Compound & Symmetry & Case & Theory & Remark & Only stable charge state [e] \\
\hline
ordered Ga0.5Al0.5Sb & P-4m2, tetragonal & substitutional As impurity at the Sb site (AsSb), atomically ordered alloy & HSE06 & - & 0.00 \\
paraguanajuatite (Bi2Se3) & - & substitutional Ga impurity at the Bi site (GaBi) & HSE06 & a further charge may be stable; this method missed its lab check & 0.00 \\
ordered In0.25Al0.75As & P-43m, cubic & substitutional Gd impurity at the In site (GdIn), atomically ordered alloy & HSE06 & - & 0.00 \\